crystal; case; theory; remark; result
the transition state of the gas-phase reaction CH3CH2SH + cyclo[OSiH2OSiH2] → CH3CH2SSiH2OSiH2OH; "singlet path; second reactant: a molecular model of a siloxane ring of two Si; surface modeled: silica"; ωB97X-D3(BJ); -; "magnitude of the imaginary vibrational frequency 907 cm^-1; net charge of the first reactant fragment from Hirshfeld population analysis 0.04 e"
transition state of the gas-phase reaction CH3C(O)OH + SiF(OSiH3)3 → HF + Si(OSiH3)3(OC(O)(CH3)); "singlet path; second reactant: a molecular model of a fluoride; surface modeled: silica"; ωB97X-D3(BJ); -; "magnitude of the imaginary vibrational frequency 256 cm^-1; net charge of the first reactant fragment from Hirshfeld population analysis 0.21 e"
activated complex in the gas-phase reaction between MoOF₄ and Si(NH₂)₄ yielding MoO(NH₂)F₃ and SiF(NH₂)₃; "singlet path; second reactant: a molecular model of an amino group; surface modeled: silicon nitride"; ωB97X-D3(BJ); -; "magnitude of the imaginary vibrational frequency 191 cm^-1; net charge of the first reactant fragment from Hirshfeld population analysis -0.08 e"
gas-phase abstraction TS connecting the reactants TiCl₄ + CH₃ to the products TiCl₃ + CH₃Cl; on the doublet potential energy surface; ωB97X-D3(BJ); -; "magnitude of the imaginary vibrational frequency 686 cm^-1; bond length d_Ti–C of the additional bond between the two reacting species 3.90 angstrom; Ti-C MBO (additional reactant–reactant bond) 0.18; net charge of the first reactant fragment from Hirshfeld population analysis -0.11 e; net spin population on the first reactant fragment 0.38"
transition state of the gas-phase ligand exchange Pt(acac)2 + AlCl3 → Pt(acac)Cl + Al(acac)Cl2; "singlet path; acac: acetylacetonate"; ωB97X-D3(BJ); -; "magnitude of the imaginary vibrational frequency 185 cm^-1; bond length d_O–Al of the additional bond between the two reacting species 1.98 angstrom; O-Al MBO (additional reactant–reactant bond) 0.46; net charge of the first reactant fragment from Hirshfeld population analysis 0.50 e"
gas-phase abstraction TS connecting the reactants MoO₂I₂ + CH₃ to the products MoO₂I + CH₃I; on the doublet potential energy surface; ωB97X-D3(BJ); -; "magnitude of the imaginary vibrational frequency 384 cm^-1; net charge of the first reactant fragment from Hirshfeld population analysis -0.05 e; net spin population on the first reactant fragment 0.32"
gas-phase addition TS for MoO₂Br₂ + H₂O → MoO(OH)₂Br₂; on the singlet surface; ωB97X-D3(BJ); -; "magnitude of the imaginary vibrational frequency 1433 cm^-1; net charge of the first reactant fragment from Hirshfeld population analysis -0.02 e"
the transition state of the gas-phase abstraction Pt(CH3)2(cod) + CH3 → Pt(cyclo[CH2CH2CHCHCH2CHCHCH])(CH3)2 + CH4; "doublet path; cod: 1,5-cyclooctadiene"; ωB97X-D3(BJ); -; "magnitude of the imaginary vibrational frequency 1578 cm^-1; net charge of the first reactant fragment from Hirshfeld population analysis 0.01 e; net spin population on the first reactant fragment 0.44"
gas-phase abstraction TS connecting the reactants SiHCl₃ + CF₃ to the products SiCl₃ + CHF₃; on the doublet potential energy surface; ωB97X-D3(BJ); -; "magnitude of the imaginary vibrational frequency 1145 cm^-1; net charge of the first reactant fragment from Hirshfeld population analysis 0.00 e; net spin population on the first reactant fragment 0.37"
activated complex in the gas-phase reaction between CH₃CH₂SH and Si(NH₂)(OSiH₃)₃ yielding NH₃ and Si(OSiH₃)₃(SCH₂CH₃); "singlet path; second reactant: a molecular model of an amino group on oxide; surface modeled: silicon oxynitride"; ωB97X-D3(BJ); -; "magnitude of the imaginary vibrational frequency 158 cm^-1; bond length d_S–Si of the additional bond between the two reacting species 3.10 angstrom; S-Si MBO (additional reactant–reactant bond) 0.16; net charge of the first reactant fragment from Hirshfeld population analysis -0.20 e"
gas-phase TS for protolytic formation of SiHCl₂OOH from SiH₂Cl₂ and H₂O₂ with release of H₂; on the singlet surface; ωB97X-D3(BJ); -; "magnitude of the imaginary vibrational frequency 1372 cm^-1; bond length d_Si–H of the additional bond between the two reacting species 1.93 angstrom; Si-H MBO (additional reactant–reactant bond) 0.15; net charge of the first reactant fragment from Hirshfeld population analysis -0.08 e"
the transition state of the gas-phase reaction Hf(CH3)2Cp2 + cyclo[OSiH2OSiH2] → Hf(OSiH2OSiH2CH3)(CH3)Cp2; "singlet path; second reactant: a molecular model of a siloxane ring of two Si; surface modeled: silica"; ωB97X-D3(BJ); -; "magnitude of the imaginary vibrational frequency 136 cm^-1; net charge of the first reactant fragment from Hirshfeld population analysis -0.01 e"
the transition state of the gas-phase oxidative addition RhCl(PF3) + CH4 → RhH(CH3)Cl(PF3); singlet path; ωB97X-D3(BJ); -; "magnitude of the imaginary vibrational frequency 852 cm^-1; net charge of the first reactant fragment from Hirshfeld population analysis -0.07 e"
the transition state of the gas-phase reaction HfCl4 + Si(OH)2(OSiH3)2 → Hf(OSi(OH)(OSiH3)2)Cl3 + HCl; "singlet path; second reactant: a molecular model of a geminal silanol; surface modeled: silica"; ωB97X-D3(BJ); another of the model's groups binds in the highest saddle, which may lie too low; "magnitude of the imaginary vibrational frequency 471 cm^-1; bond length d_Hf–O of the additional bond between the two reacting species 2.32 angstrom; Hf-O MBO (additional reactant–reactant bond) 0.31; net charge of the first reactant fragment from Hirshfeld population analysis -0.03 e"
gas-phase abstraction TS connecting the reactants TaF₅ + SiH₃ to the products TaF₄ + SiH₃F; on the doublet potential energy surface; ωB97X-D3(BJ); -; "magnitude of the imaginary vibrational frequency 160 cm^-1; bond length d_Ta–Si of the additional bond between the two reacting species 2.77 angstrom; Ta-Si MBO (additional reactant–reactant bond) 0.50; net charge of the first reactant fragment from Hirshfeld population analysis -0.13 e; net spin population on the first reactant fragment 0.53"
gas-phase insertion TS for SiCl₄ + SiF₂ → SiCl₃SiClF₂; on the singlet surface; ωB97X-D3(BJ); -; "magnitude of the imaginary vibrational frequency 161 cm^-1; net charge of the first reactant fragment from Hirshfeld population analysis -0.03 e"
TS of the ligand exchange IrCl₃(g) + Zn(C₂H₅)₂(g) → Ir(C₂H₅)Cl₂(g) + Zn(C₂H₅)Cl(g); triplet PES; ωB97X-D3(BJ); -; "magnitude of the imaginary vibrational frequency 62 cm^-1; net charge of the first reactant fragment from Hirshfeld population analysis -0.45 e; net spin population on the first reactant fragment 1.95"
the transition state of the gas-phase oxidative addition Ru(cymene) + H2O → RuH(cymene)(OH); "triplet path; cymene: p-cymene"; ωB97X-D3(BJ); -; "magnitude of the imaginary vibrational frequency 1227 cm^-1; net charge of the first reactant fragment from Hirshfeld population analysis 0.17 e; net spin population on the first reactant fragment 1.73"
the transition state of the gas-phase silylation Si(CH3)4 + SiH4 → CH3Si(CH3)2SiH3 + CH4; singlet path; ωB97X-D3(BJ); -; "magnitude of the imaginary vibrational frequency 1062 cm^-1; bond length d_Si–H of the additional bond between the two reacting species 1.71 angstrom; Si-H MBO (additional reactant–reactant bond) 0.28; net charge of the first reactant fragment from Hirshfeld population analysis 0.22 e"
transition state of the gas-phase reaction Hf(CH3O)3Cp + Si(OH)(NH2)3 → Hf(OSi(NH2)3)(CH3O)3 + CpH; "singlet path; second reactant: a molecular model of a silanol on nitride; surface modeled: silicon nitride"; ωB97X-D3(BJ); another of the model's groups binds in the highest saddle, which may lie too low; "magnitude of the imaginary vibrational frequency 1280 cm^-1; bond length d_Hf–N of the additional bond between the two reacting species 2.45 angstrom; Hf-N MBO (additional reactant–reactant bond) 0.35; net charge of the first reactant fragment from Hirshfeld population analysis -0.11 e"
gas-phase addition TS for MoOF₄ + CH₃OH → Mo(CH₃O)(OH)F₄; on the singlet surface; ωB97X-V; -; "magnitude of the imaginary vibrational frequency 1383 cm^-1; net charge of the first reactant fragment from Hirshfeld population analysis -0.09 e"
transition state of the gas-phase reaction HfCp2Cl2 + cyclo[NHSiH2NHSiH2] → Hf(NHSiH2NHSiH2(cyclo[CHCHCHCHCH]))CpCl2; "singlet path; second reactant: a molecular model of a silazane ring of two Si; surface modeled: silicon nitride"; ωB97X-D3(BJ); -; "magnitude of the imaginary vibrational frequency 109 cm^-1; net charge of the first reactant fragment from Hirshfeld population analysis 0.17 e"
the transition state of the gas-phase ligand exchange SiHCl3 + SiH2I2 → SiHCl2I + SiH2ClI; singlet path; ωB97X-D3(BJ); -; "magnitude of the imaginary vibrational frequency 115 cm^-1; net charge of the first reactant fragment from Hirshfeld population analysis -0.18 e"
the transition state of the gas-phase reaction SiCl3(CH2CH2CH3) + Si(OH)(NH2)3 → Si(NH2)3(OSiCl2(CH2CH2CH3)) + HCl; "singlet path; second reactant: a molecular model of a silanol on nitride; surface modeled: silicon nitride"; ωB97X-D3(BJ); -; "magnitude of the imaginary vibrational frequency 166 cm^-1; net charge of the first reactant fragment from Hirshfeld population analysis -0.25 e"
TS of the ligand exchange SiCl(CH₃)₃(g) + Zn(C₂H₅)₂(g) → Si(CH₂CH₃)(CH₃)₃(g) + Zn(C₂H₅)Cl(g); on the singlet surface; ωB97X-D3(BJ); -; "magnitude of the imaginary vibrational frequency 196 cm^-1; bond length d_Si–Zn of the additional bond between the two reacting species 2.72 angstrom; Si-Zn MBO (additional reactant–reactant bond) 0.14; net charge of the first reactant fragment from Hirshfeld population analysis -0.05 e"
transition state of the gas-phase ligand exchange Ti(N(CH3)2)4 + SiH2Cl2 → Ti(N(CH3)2)3Cl + SiH2ClN(CH3)2; on the singlet surface; ωB97X-D3(BJ); -; "magnitude of the imaginary vibrational frequency 44 cm^-1; net charge of the first reactant fragment from Hirshfeld population analysis 0.40 e"
TS(WCl₅ + SiH₄ → W(SiH₃)Cl₄ + HCl, gas-phase silylation); on the doublet potential energy surface; ωB97X-D3(BJ); -; "magnitude of the imaginary vibrational frequency 300 cm^-1; bond length d_W–H of the additional bond between the two reacting species 2.05 angstrom; W-H MBO (additional reactant–reactant bond) 0.13; net charge of the first reactant fragment from Hirshfeld population analysis -0.09 e; net spin population on the first reactant fragment 1.02"
gas-phase TS for protolytic formation of Rh(HCOO)(CO)₂ from RhCl(CO)₂ and HCOOH with release of HCl; on the singlet surface; ωB97X-D3(BJ); -; "magnitude of the imaginary vibrational frequency 120 cm^-1; net charge of the first reactant fragment from Hirshfeld population analysis 0.19 e"
the transition state of the gas-phase silylation TaF5 + SiH2Cl2 → Ta(SiHCl2)F4 + HF; singlet path; ωB97X-D3(BJ); -; "magnitude of the imaginary vibrational frequency 250 cm^-1; bond length d_Ta–Cl of the additional bond between the two reacting species 2.69 angstrom; Ta-Cl MBO (additional reactant–reactant bond) 0.35; net charge of the first reactant fragment from Hirshfeld population analysis -0.16 e"
TS of the ligand exchange Co(CH₂CHCH₂)(CO)₃(g) + Zn(C₂H₅)₂(g) → Co(C₂H₅)(CO)₃(g) + Zn(CH₂CHCH₂)(C₂H₅)(g); on the singlet surface; ωB97X-D3(BJ); -; "magnitude of the imaginary vibrational frequency 58 cm^-1; bond length d_Co–Zn of the additional bond between the two reacting species 2.29 angstrom; Co-Zn MBO (additional reactant–reactant bond) 0.42; net charge of the first reactant fragment from Hirshfeld population analysis -0.12 e"
the transition state of the gas-phase oxidative addition Ir(acac)(CO)2 + NH3 → IrH(acac)(NH2)(CO)2; "singlet path; acac: acetylacetonate"; ωB97X-D3(BJ); -; "magnitude of the imaginary vibrational frequency 1329 cm^-1; net charge of the first reactant fragment from Hirshfeld population analysis 0.01 e"
TS of the ligand exchange TiF₄(g) + BCl₃(g) → TiClF₃(g) + BCl₂F(g); on the singlet surface; ωB97X-D3(BJ); -; "magnitude of the imaginary vibrational frequency 196 cm^-1; net charge of the first reactant fragment from Hirshfeld population analysis -0.01 e"